RbMnPaSe3 (rubidium manganese protactinium selenide) (Cmcm, #63) | r2SCAN+rVV10 | volume magnetization μ0M 0.20 T | electron spin polarisation at εF -100 %